formula  space group  case  theory  remark  result
ZrTi2PdSi4  Pm, no. 6  +3% strain applied along the [010] axis  DFT (PBEsol)  -  largest Ti–ligand distance in the first coordination shell 2.756 Å; mean lateral strain ε_lat -1.231 %
Pb2HfTiO6  Pmm2  -  PET-MAD-S 1.6+D3(BJ) (machine-learned potential)  -  cell volume per atom 13.4 Å³/atom
HfMoN2  P-3m1, no. 164  -  PET-OMat-S (machine-learned potential)  -  bulk modulus B 274 GPa
Ge5HfN8  I-4, no. 82  -  DFT (PBEsol)  -  CBM effective mass 0.20 m0
TiSi (titanium monosilicide)  Cmmm, no. 65  -  DFT (PBEsol)  -  bulk modulus B 144 GPa
ordered PtNiGe0.5Si0.5  P-6m2, no. 187  -  DFT (PBE)  -  cell volume per atom 13.3 Å³/atom
Si5C4Ge  I-4  +1% biaxial strain in the (001) plane  PET-OMAD-S+D3(BJ) (machine-learned potential)  -  cell volume per atom 11.9 Å³/atom
Pb2SnTiO6  P4mm  -  MACE-MPA-0+D3(BJ) (machine-learned potential)  -  formation energy -2.07 eV per atom
CrMoO6  -  2D sheet, +0.5% in-plane biaxial strain  DFT (r2SCAN)  doubtful  ionization potential 9.13 eV
ordered W0.25Mo0.75Te2  Pmm2, no. 25  -1% isotropic strain within the (010) plane  rev-vdW-DF2  -  cell volume per atom 25.3 Å³/atom
LiSrGaP2  I-4m2, no. 119  +2% strain applied along the [110] axis  DFT (PBEsol)  without LO-TO splitting  highest phonon wavenumber at q = 0 (without LO–TO splitting) 448 cm^-1
MgB2TiO6  R-3, no. 148  -  DFT (PBE)  -  GH 84.11 GPa; VRH Young's modulus 210.5 GPa; elastic tensor component C11 330.1 GPa; elastic tensor component C12 93.47 GPa; elastic tensor component C13 70.10 GPa
PtPdAu2  P2/m  -  DFT (PBEsol)  -  a 4.876 Å; length of lattice vector b 2.817 Å; c 13.81 Å; mass density 18.27 g/cm^3; mean nearest-neighbour distance 2.811 Å; β (conventional cell) 90.05 deg
AlIn3N4  Cm  -0.75% biaxial strain in the (010) plane  GFN1-xTB (tight binding)  -  cell volume per atom 15.9 Å³/atom
Ga2BAs3  Imm2, no. 44  -3% isotropic strain within the (010) plane  DFT-LDA  doubtful: the gap is so narrow that the bands may be crossed or inverted  theoretical Eg^dir 0.528 eV
Cs2NaAuCl6  I4/mmm  at 3 GPa  DFT (PBE)  -  cell volume per atom 27.8 Å³/atom
ordered BaZr0.5Ti0.5O3  Fm-3m, no. 225  +1% isotropic strain within the (001) plane  SCAN  -  CBM effective mass 0.67 m0
H2InFeSe4  Pm  -  DFT-LDA  -  formation energy -0.17 eV per atom
ordered Cd0.5Zn0.5S0.5Se0.5  R3m, no. 160  ε_biax = +1% in the (0001) plane, all other strains zero  PET-OMat-S (machine-learned potential)  without LO-TO splitting  highest phonon wavenumber at q = 0 (without LO–TO splitting) 255 cm^-1
PbCdSTe  Pmmn, no. 59  -  PET-OMAD-S (machine-learned potential)  without LO-TO splitting  highest phonon wavenumber at q = 0 (without LO–TO splitting) 167 cm^-1
GeGa2Te4  R-3m  -  rev-vdW-DF2  -  density of states within about 0.2 eV of the Fermi energy 0.398 states/eV per atom
ordered Hf0.25Ti0.75O2  Cmmm, no. 65  -0.75% strain applied along the [010] axis  DFT-LDA  -  theoretical Eg 1.93 eV
Al3B3N4As2  P3m1, no. 156  -  PBE+D3(BJ)  -  formation energy -0.05 eV per atom
Fe6CoPt5  P4/mmm, no. 123  -  MACE-MPA-0 (machine-learned potential)  -  cell volume per atom 13.7 Å³/atom
ordered GaSb0.25As0.75  P-43m, no. 215  fixed In4SbAs3 cell  DFT (PBEsol)  -  GH 26.94 GPa; VRH Young's modulus 57.12 GPa; elastic tensor component C11 52.07 GPa; elastic tensor component C12 6.43 GPa; elastic tensor component C44 30.09 GPa; Poisson's ratio (Hill) 0.060
Zr3TiSnAl3  Pm  -  PW91  -  theoretical Eg 0.00 eV
hexagonal antiperovskite NaBa3N  -  +4.5% shear, axes [0001] and [1-100]  DFT (r2SCAN)  doubtful: the cell may not be fully relaxed  shortest bond length from Na to its first coordination sphere 4.271 Å; largest Na–ligand distance in the first coordination shell 4.612 Å
Ca2NiGaGe2  Pnnm, no. 58  -  DFT (PBE)  -  formation energy -0.46 eV per atom
AgHV2O6  R3  -  DFT (PBEsol)  -  formation energy -1.69 eV per atom
ordered Sn0.5Si0.5O2  C2, no. 5  -1% isotropic strain within the (001) plane  MACE-MPA-0 (machine-learned potential)  -  cell volume per atom 18.4 Å³/atom
ordered In0.25Ga0.25Al0.5N  P3m1, no. 156  +1% strain applied along the [1-100] axis  DFT (PBEsol)  -  a 3.245 Å; c 10.55 Å; mass density 5.119 g/cm^3; mean nearest-neighbour distance 1.930 Å; shortest bond length from N to its first coordination sphere 1.871 Å; largest N–ligand distance in the first coordination shell 2.183 Å
ScInO3  R3c, no. 161  -1% isotropic strain within the (10-10) plane  DFT (PBEsol)  without LO-TO splitting  highest phonon wavenumber at q = 0 (without LO–TO splitting) 632 cm^-1